Calculated properties

1. Cl<sub>4</sub>H<sub>2</sub>K<sub>6</sub>NiO<sub>12</sub>PtS<sub>4</sub> (Cm): DFT-r2SCAN formation energy -1.60 eV atom⁻¹
2. BeGaN<sub>3</sub>Si (Pna2<sub>1</sub>): DFT-HSE06 formation energy -1.03 eV atom⁻¹
3. AlF3 (Fd-3m): DFT-r2SCAN formation energy -3.87 eV atom⁻¹; vs lab value: AlF3 (hexagonal, R-3c): formation enthalpy -1510.4 kJ/mol (298 K)
4. Ir<sub>8</sub>KO<sub>48</sub>Sr<sub>15</sub>Ta<sub>8</sub> (R3): DFT-r2SCAN formation energy -2.63 eV atom⁻¹
5. CuO<sub>4</sub>VZn (Imma): r²SCAN+U formation energy -1.76 eV atom⁻¹
6. Sr2YSc2O6 (I4/mmm): DFT-r2SCAN formation energy -3.37 eV atom⁻¹
7. YScSeS (R3m): DFT-r2SCAN formation energy -2.07 eV atom⁻¹
8. W2GaB2 (Pmmn): DFT-r2SCAN formation energy -0.23 eV atom⁻¹
9. CoGe<sub>2</sub>Pr (Cmcm): DFT-r2SCAN formation energy -0.63 eV atom⁻¹
10. L12 Ni<sub>3</sub>Pt (Pm-3m): DFT-r2SCAN formation energy -0.09 eV atom⁻¹
11. Ge<sub>7</sub>In<sub>7</sub>LiO<sub>28</sub>S (P1): DFT-r2SCAN formation energy -1.79 eV atom⁻¹
12. HfIrLiSn (F-43m): DFT-r2SCAN formation energy -0.81 eV atom⁻¹
13. Mo<sub>2</sub>O<sub>23</sub>Re<sub>2</sub>Ta<sub>4</sub> (R32): r²SCAN+rVV10 formation energy -2.40 eV atom⁻¹
14. ClPtSe (Pmmn): rev-vdW-DF2 formation energy -0.47 eV atom⁻¹
15. zirconium diarsenide (I4/mcm): DFT-r2SCAN formation energy -0.93 eV atom⁻¹
16. Cu<sub>2</sub>HgIn<sub>2</sub>S<sub>5</sub> (Cm): DFT-HSE06 formation energy -0.55 eV atom⁻¹
17. Cu2BeSiO4 (I-42m): r²SCAN+rVV10 formation energy -1.92 eV atom⁻¹
18. AgO<sub>8</sub>RuS<sub>2</sub> (C2/m): DFT-r2SCAN formation energy -1.16 eV atom⁻¹
19. AcNbO4 (Cc): DFT-HSE06 formation energy -3.24 eV atom⁻¹
20. Ca<sub>2</sub>Sb (I4/mmm): DFT-r2SCAN formation energy -1.06 eV atom⁻¹
21. Ca<sub>4</sub>O<sub>5</sub>Zn (I4/m): DFT-r2SCAN formation energy -2.84 eV atom⁻¹
22. O<sub>18</sub>Sr<sub>11</sub>Ta<sub>3</sub> (P321): DFT-r2SCAN formation energy -3.12 eV atom⁻¹
23. Sb<sub>2</sub>Te (R-3m): r²SCAN+rVV10 formation energy -0.05 eV atom⁻¹
24. BiNb<sub>4</sub>Ta<sub>19</sub>Tl (P4mm): DFT-r2SCAN formation energy 0.02 eV atom⁻¹